Within r2SCAN, BaGa2H2 in P-3m1, trigonal (remark: doubtful) is found to have a mean distance to the nearest neighbour of 1.876 Å.

Within PBE, TiSi2O6 in C2, monoclinic ([010] axis strained by -3.6%, remaining dimensions unchanged) is found to have a mean distance to the nearest neighbour of 1.653 Å, a shortest distance from Si to its first shell of neighbours of 1.631 Å and a longest distance from Si to its first shell of neighbours of 1.636 Å.

Within PBEsol, Li2ZrF6 in P-31m (+1% biaxial strain in the (0001) plane, other dimensions held) is found to have a mean distance to the nearest neighbour of 2.025 Å.

Within PBEsol, ordered Hf0.5Zr0.5Se2 in Pc, monoclinic (fixed HfVSe4 cell) is found to have a mean distance to the nearest neighbour of 2.551 Å and a mean distance from the Zr site to its 6 nearest neighbours of 2.681 Å.

Within PBEsol, Fe3Co3Pt2 in Pmmm (+2.25% uniaxial strain along [100], other dimensions held) is found to have a mean distance to the nearest neighbour of 2.563 Å, a shortest distance from Pt to its first shell of neighbours of 2.574 Å and a longest distance from Pt to its first shell of neighbours of 2.616 Å.

α-Li3AlH6 ([0001] axis strained by +3%, remaining dimensions unchanged) was studied in PBEsol, where its mean distance to the nearest neighbour equals 1.800 Å, its shortest distance from H to its first shell of neighbours equals 1.749 Å and its longest distance from H to its first shell of neighbours equals 2.077 Å.

A two-dimensional (2D) nanosheet of ordered HfS0.5Se1.5 (fixed Pt2SSe3 cell) was studied in PBE+D3(BJ), where its mean distance to the nearest neighbour equals 2.605 Å, its height between the outermost atoms equals 9.221 Å and its mean distance from the Hf site to its 6 nearest neighbours equals 2.639 Å.

Within PBE, YbSe in Fm-3m, cubic (fixed YbS cell) (remark: doubtful) is found to have a mean distance to the nearest neighbour of 2.826 Å and a mean distance from the Se site to its 6 nearest neighbours of 2.826 Å.

Within PBEsol, SiP2O7 in P63/m, hexagonal (+2% biaxial strain parallel to (0001), zero out-of-plane strain) is found to have a mean distance to the nearest neighbour of 1.553 Å, a shortest distance from O to its first shell of neighbours of 1.522 Å and a longest distance from O to its first shell of neighbours of 1.574 Å.

Within PBE, Au2AgPd in P-6m2, hexagonal (fixed Au2AgIn cell) is found to have a mean distance to the nearest neighbour of 2.913 Å and a mean distance from the Pd site to its 12 nearest neighbours of 2.995 Å.

PbSe in Cmcm, orthorhombic (fixed PbS cell) was studied in rev-vdW-DF2, where its mean distance to the nearest neighbour equals 2.841 Å and its mean distance from the Se site to its 5 nearest neighbours equals 2.955 Å.

AlAsNP in P3m1, trigonal (fixed AlSbNP cell) was studied in rev-vdW-DF2, where its mean distance to the nearest neighbour equals 2.139 Å and its mean distance from the As site to its 3 nearest neighbours equals 2.355 Å.

B2 AuCd in Pm-3m (+2.4% biaxial strain in the (001) plane, other dimensions held) was studied in PBEsol, where its mean distance to the nearest neighbour equals 2.921 Å, its shortest distance from Cd to its first shell of neighbours equals 2.921 Å and its longest distance from Cd to its first shell of neighbours equals 2.921 Å.

Ir2NiGe2Si in P3m1, trigonal (fixed Co2NiGe2Si cell) was studied in PBEsol, where its mean distance to the nearest neighbour equals 2.398 Å and its mean distance from the Ir site to its 14 nearest neighbours equals 2.641 Å.

CoSbS in P213, cubic ([001] axis strained by -1.5%, remaining dimensions unchanged) was studied in PBE, where its mean distance to the nearest neighbour equals 2.370 Å, its shortest distance from Sb to its first shell of neighbours equals 2.505 Å and its longest distance from Sb to its first shell of neighbours equals 2.534 Å.

Within PBE, PdCo in P-3m1, trigonal (-3% biaxial strain parallel to (0001), zero out-of-plane strain) (remark: not the ground state) is found to have a mean distance to the nearest neighbour of 2.502 Å, a shortest distance from Pd to its first shell of neighbours of 2.606 Å and a longest distance from Pd to its first shell of neighbours of 2.831 Å.

Within PBEsol, ZrZn3 in Pm-3m, cubic (fixed ZrHg3 cell) is found to have a mean distance to the nearest neighbour of 3.090 Å and a mean distance from the Zn site to its 12 nearest neighbours of 3.090 Å.

Pb2SrZr3O9 in P4/mmm, tetragonal (fixed Ba2SrZr3O9 cell) was studied in PBE, where its mean distance to the nearest neighbour equals 2.274 Å and its mean distance from the Pb site to its 12 nearest neighbours equals 2.989 Å.

A two-dimensional (2D) nanosheet of MoSeTe (under an in-plane biaxial strain of +1%) was studied in PBE, where its mean distance to the nearest neighbour equals 2.618 Å, its height between the outermost atoms equals 3.454 Å, its shortest distance from Te to its first shell of neighbours equals 2.724 Å and its longest distance from Te to its first shell of neighbours equals 2.724 Å.

Within LDA, MoCu5 in R-3c, rhombohedral (+3% biaxial strain parallel to (0001), zero out-of-plane strain) is found to have a mean distance to the nearest neighbour of 2.566 Å, a shortest distance from Cu to its first shell of neighbours of 2.552 Å and a longest distance from Cu to its first shell of neighbours of 2.661 Å.

HgBa2CoO4 in P4/mmm (+1.5% uniaxial strain along [100], other dimensions held) was studied in PBEsol, where its mean distance to the nearest neighbour equals 2.150 Å, its shortest distance from Co to its first shell of neighbours equals 1.876 Å and its longest distance from Co to its first shell of neighbours equals 1.904 Å.

Within PBEsol, SnPtS4 in Imma (+1.5% shear strain between [100] and [010]) is found to have a mean distance to the nearest neighbour of 2.410 Å, a shortest distance from Sn to its first shell of neighbours of 2.552 Å and a longest distance from Sn to its first shell of neighbours of 2.580 Å.

Ru2NiCu2 in Immm, orthorhombic (fixed Co2NiCu2 cell) was studied in PBEsol, where its mean distance to the nearest neighbour equals 2.391 Å and its mean distance from the Ru site to its 12 nearest neighbours equals 2.500 Å.

In2ScAlO6 in P4/mmm, tetragonal (fixed La2ScAlO6 cell) was studied in PBEsol, where its mean distance to the nearest neighbour equals 2.059 Å and its mean distance from the In site to its 12 nearest neighbours equals 2.758 Å.

Within r2SCAN, TaWCr2P4 in Amm2, orthorhombic (sheared by +2.25% between the [100] and [010] axes) is found to have a mean distance to the nearest neighbour of 2.363 Å, a shortest distance from P to its first shell of neighbours of 2.338 Å and a longest distance from P to its first shell of neighbours of 2.510 Å.

ordered Mg0.125Zn0.875O in Pm, monoclinic (+1.6% biaxial strain parallel to (010), zero out-of-plane strain) was studied in PBE, where its mean distance to the nearest neighbour equals 2.019 Å, its shortest distance from O to its first shell of neighbours equals 2.000 Å and its longest distance from O to its first shell of neighbours equals 2.039 Å.

Within r2SCAN, a two-dimensional (2D) nanosheet of ZrSn3S8 (under an in-plane biaxial strain of -1.2%) is found to have a mean distance to the nearest neighbour of 2.556 Å, a height between the outermost atoms of 3.023 Å, a shortest distance from Zr to its first shell of neighbours of 2.557 Å and a longest distance from Zr to its first shell of neighbours of 2.606 Å.

Within rev-vdW-DF2, GeSe in Pnma, orthorhombic (fixed GeS cell) (remark: doubtful) is found to have a mean distance to the nearest neighbour of 2.533 Å.

Mg3Cd3S4Se2 in Cm (+3.38% shear strain between [010] and [001]) was studied in PBEsol, where its mean distance to the nearest neighbour equals 2.641 Å, its shortest distance from Se to its first shell of neighbours equals 2.701 Å and its longest distance from Se to its first shell of neighbours equals 2.785 Å.

BaSrO2 in R-3m (-3.6% biaxial strain in the (11-20) plane, other dimensions held) was studied in PBEsol, where its mean distance to the nearest neighbour equals 2.536 Å, its shortest distance from Ba to its first shell of neighbours equals 2.635 Å and its longest distance from Ba to its first shell of neighbours equals 2.673 Å.

A two-dimensional (2D) nanosheet of PbGeS2Se2 was studied in PBEsol, where its mean distance to the nearest neighbour equals 2.499 Å, its height between the outermost atoms equals 3.145 Å, its lattice constant a equals 3.571 Å, its lattice constant b equals 6.510 Å and its mean distance from the Pb site to its 6 nearest neighbours equals 2.756 Å.

In2Ge2O5 in P-3m1, trigonal (fixed Lu2Ge2O5 cell) was studied in rVV10, where its mean distance to the nearest neighbour equals 2.290 Å and its mean distance from the In site to its 3 nearest neighbours equals 2.125 Å.